Computed values

| Formula | Space group | Functional | Remark | ΔE_mix vs. Immm Na3Ag2F5 and Immm Li3Ag2F5 [meV atom⁻¹] |
|---|---|---|---|---|
| Ag2Li2NaF5 | Imm2 | r²SCAN+D3(BJ) | doubtful: it includes the strain energy of another functional's geometry | 21.19 |